Calculated properties

patrónite (VS₄) by r2SCAN+rVV10 → largest local moment 0.96 μB, saturation magnetic polarisation Js 0.00 T, energy gain of the FM state over the most stable alternative spin configuration -117 meV per magnetic atom
NiFeHTeO6 (P1) by r2SCAN+U → net magnetic moment μ 0.30 μB per atom
C2 Ta5 Zr1 (P4mm) by r2SCAN → calculated density 13.81 g/cm³, E_compound − E_competing phases 112 meV per atom, cohesive energy of the solid 8.01 eV/atom, Fermi-level density of states 0.57 per eV per atom
C2 La1 Sc1 (C2/m) by r2SCAN+rVV10 → calculated density 5.03 g/cm³, E_compound − E_competing phases 29 meV per atom, cohesive energy of the solid 6.40 eV/atom, Fermi-level density of states 0.43 per eV per atom
C36 Cl32 Co3 Ni4 V9 (P1) by HSE06 → calculated band gap 0.40 eV
Ca3HfAu4InBi3 (P-43m) by r2SCAN → average volume per atom 26.0 Å³/atom
Cu2 O5 Sn2 (P4/mmm) by r2SCAN+rVV10 → calculated density 5.64 g/cm³, E_compound − E_competing phases 327 meV per atom, cohesive energy of the solid 4.42 eV/atom, Fermi-level density of states 0.08 per eV per atom
Ca1 Co4 Nd2 Sr1 (P3m1) by r2SCAN (remark: 4f moments left out) → largest local moment 1.71 μB, saturation magnetic polarisation Js 0.03 T, modulus of the electron spin polarization P(EF) 17 %, energy gain of the FM state over the most stable alternative spin configuration -39 meV per magnetic atom
Co2 O3 (R3̄c) by r2SCAN → elastic shear modulus 170 GPa, elastic modulus 424 GPa
N1 O2 Y1 Zr1 (P6₃cm) by r2SCAN → average volume per atom 13.9 Å³/atom
Sc2Fe3Co (P4332) by r2SCAN → largest local moment 2.60 μB, saturation magnetic polarisation Js 0.90 T, modulus of the electron spin polarization P(EF) 25 %, energy gain of the FM state over the most stable alternative spin configuration 207 meV per magnetic atom
Fe (P6₃/mmc) by r2SCAN → ΔHf 0.13 eV/atom
Cu2 Ni1 Zr1 (I4/mmm) by r2SCAN → calculated density 8.32 g/cm³, E_compound − E_competing phases 114 meV per atom, cohesive energy of the solid 4.70 eV/atom, Fermi-level density of states 0.59 per eV per atom
Cu2 O5 Ti1 (P1̄) by r2SCAN → ΔHf -1.58 eV/atom
Rh2Si2Se (P21/c) by r2SCAN+rVV10 → net magnetic moment μ 0.00 μB per atom
PdVSe4 (R-3m) by r2SCAN → elastic shear modulus 11 GPa, elastic modulus 30 GPa